Y$_2$Ni$_4$RhGe$_3$ in No. 115 was studied in r2SCAN meta-GGA, where its plasma energy equals 3.95 eV, its Fermi velocity v$_F$ (rms) equals 3.43 ×10⁵ m/s, its ρλ equals 11.4 ×10⁻¹⁶ Ω m², its minimum plasma energy ħω_p equals 2.43 eV, its largest intraband plasma frequency equals 4.52 eV and its ρ × λ (best axis) equals 8.96 ×10⁻¹⁶ Ω m².

Within r2SCAN meta-GGA, Ba8Ge2P in C2/m is found to have an elastic modulus c$_{44}$ of 12.7 GPa, an elastic modulus c$_{55}$ of 10.7 GPa, an elastic modulus c$_{66}$ of 14.2 GPa, an elastic modulus c$_{15}$ of 0.7 GPa, an elastic modulus c$_{25}$ of -1.0 GPa and an elastic modulus c$_{35}$ of -2.5 GPa.

Rb2HgF5 in C2/c was studied in r2SCAN meta-GGA, where its dE_g/dP equals -20.8 meV/GPa, its calculated volume deformation potential of the band gap a$_V$ equals 0.62 eV, its calculated rate of change of the minimum vertical gap with the natural logarithm of volume equals 0.61 eV, its d ln M/d ln V equals 0.06 and its K equals 29.6 GPa.

Within r2SCAN meta-GGA, VNi$_6$Sn in No. 123 is found to have a shortest Ni–Ni distance of 2.45 Å, a nearest-neighbour bond length d(V–Ni) of 2.45 Å and a nearest-neighbour bond length d(Ni–Sn) of 2.56 Å.

Within r2SCAN meta-GGA, HfZr3Zn2 in P4/mmm (remark: metallic, and in good metals electrons carry most of the heat) is found to have a ratio of bulk modulus to shear modulus of 2.67, a speed of longitudinal sound waves of 4.44 km s⁻¹, a transverse wave speed c$_T$ of 2.22 km s⁻¹, an average acoustic velocity of 2.49 km s⁻¹, a Debye temperature T$_D$ of 273 K and a minimum lattice thermal conductivity κ$_{min}$ of 0.67 W m⁻¹ K⁻¹.

Within r²SCAN+rVV10, CeAgTeSe in No. 166 is found to have an electron effective mass of 20.00 mₑ.

Within r2SCAN meta-GGA, ussingite (Na$_2$AlSi$_3$O$_8$(OH)) is found to have an elastic modulus c$_{24}$ of 5.3 GPa, an elastic modulus c$_{25}$ of -4.2 GPa, an elastic modulus c$_{26}$ of 5.5 GPa, an elastic modulus c$_{34}$ of 6.1 GPa, an elastic modulus c$_{35}$ of -1.3 GPa and an elastic modulus c$_{36}$ of -5.7 GPa.

SnBiAsS in No. 25 was studied in r²SCAN+rVV10, where its L* equals 85, its color coordinate a* equals -2, its b* equals 0.00 and its CIELAB chroma C* equals 2.

NaFeV2O7 in C2 was studied in r²SCAN+U, where its 3d orbital population per Fe atom (occupied states) equals 5.6, its band center ε_3d − E$_{VBM}$ of occupied Fe states equals -5.50 eV, its 3d orbital population per V atom (occupied states) equals 2.9, its band center ε_3d − E$_{VBM}$ of occupied V states equals -3.11 eV, its 2p orbital population per O atom (occupied states) equals 4.9 and its band center ε_2p − E$_{VBM}$ of occupied O states equals -2.14 eV.

Within r²SCAN+rVV10, Na$_2$Ag$_2$CaBr$_6$ in No. 12 is found to have an electric field gradient (EFG) V$_{zz}$ at sodium nuclei of 0.24 ×10²¹ V/m², an EFG asymmetry parameter η at the Na site of 0.23, a Na quadrupolar coupling constant C$_Q$ (absolute value) of 0.599 MHz, a highest ν$_{NQR}$(Na) of 0.302 MHz, an electric field gradient (EFG) V$_{zz}$ at silver nuclei of -1.91 ×10²¹ V/m² and an EFG asymmetry parameter η at the Ag site of 0.42.

CsHI in No. 71 was studied in r²SCAN+rVV10, where its 5p orbital population per Cs atom (occupied states) equals 6.0, its band center ε_5p − E$_{VBM}$ of occupied Cs states equals -7.13 eV, its 1s orbital population per H atom (occupied states) equals 1.0, its band center ε_1s − E$_{VBM}$ of occupied H states equals -5.40 eV, its 5p orbital population per I atom (occupied states) equals 5.8 and its band center ε_5p − E$_{VBM}$ of occupied I states equals -0.35 eV.

Mg16MnAl12 in R3m was studied in r2SCAN meta-GGA, where its electric field gradient (EFG) V$_{zz}$ at manganese nuclei equals 2.18 ×10²¹ V/m², its EFG asymmetry parameter η at the Mn site equals 0.00, its Mn quadrupolar coupling constant C$_Q$ (absolute value) equals 17.4 MHz and its highest ν$_{NQR}$(Mn) equals 5.22 MHz.